First-principles data

adsorbate-free Ru (0001) facet, surface Ru atom (bonded to 9 Ru, and to N of the adsorbate; level with the adsorbate-free surface's top heavy atom) beside the adsorbed product of the step aniline → NHPh* + H* (aniline dissociates at a bond to H), coverage 0.99 per nm² by r²SCAN+rVV10 (remark: the product may have lower forms) -> minimum Ru–Ru bond length 2.59 Å, longest Ru–Ru bond length 2.75 Å, d(Ru–N_ads) 2.12 Å